{"compound": "F₆PdTl₂", "space_group": "P3̄m1, no. 164", "system": "(101̄0) surface plane, film thickness 10.2 Å", "method": "HSE06 hybrid DFT", "surface energy [J/m²]": 0.11}
{"compound": "BaInO₆Te", "space_group": "P312, no. 149", "system": "(112̄0) surface plane, film thickness 5.5 Å", "method": "DFT (PBEsol)", "surface energy [J/m²]": 0.87}
{"compound": "Cs2Ga2As2O", "space_group": "C2/m", "system": "(110) surface, 7.6 Å film", "method": "HISS+SOC", "remark": "doubtful: it includes the strain energy of another functional's geometry", "surface energy [J/m²]": 0.31}
{"compound": "MgGa2Al2", "space_group": "I4/mmm", "system": "(100) surface, 4.1 Å film", "method": "r2SCAN meta-GGA", "surface energy [J/m²]": 0.83}
{"compound": "Hf₅Te₄", "space_group": "I4/m, no. 87", "system": "(110) surface plane, film thickness 22.5 Å", "method": "HSE03", "remark": "doubtful: it includes the strain energy of another functional's geometry", "surface energy [J/m²]": 0.53}
{"compound": "Ag₂MgPt₅", "space_group": "I4/mmm, no. 139", "system": "(100) surface plane, film thickness 7.9 Å", "method": "PET-MAD-S 1.6 (machine-learned potential)", "surface energy [J/m²]": 1.66}
{"compound": "HgMgTe₂", "space_group": "I4̄2d, no. 122", "system": "(110) surface plane, film thickness 13.7 Å", "method": "HISS", "remark": "doubtful: it includes the strain energy of another functional's geometry", "surface energy [J/m²]": 0.26}
{"compound": "Mg8LaSb6", "space_group": "R-3", "system": "(10-11) surface, 13.3 Å film", "method": "HSE06 hybrid DFT", "remark": "doubtful: it includes the strain energy of another functional's geometry", "surface energy [J/m²]": 0.62}